{"formula": "Nb at a Σ3(110) twist GB in bcc Mo", "case": "solute concentration at the boundary of 1 atom/0.84 nm²", "xc": "DFT-PBEsol", "remark": "the same calculation in r2SCAN missed its lab check", "segregation energy from a substitutional site in bulk Mo (negative if bound) (most stable site) [eV]": 0.05}